Simulation summary

TaFe2Pt(100) slab (I-4m2, No. 119), 5.6-Å-thick slab; optB88-vdW (remark: doubtful: it includes the strain energy of another functional's geometry); surface energy: 2.91 J/m2
Ba2SiO2S2(010) slab (P21/m, No. 11), 9.1-Å-thick slab; HSE06; ionization potential: 6.13 eV
As2Se3 (C2/m, No. 12), W substituting for As (3-fold site), 1/12 substitution; TPSS (remark: doubtful: it includes the strain energy of another functional's geometry); substitutional energy: 1.68 eV
YTaN2O (Pmc21, No. 26); SevenNet-l3i5 (machine-learned potential); atomic volume: 13.4 Å^3/atom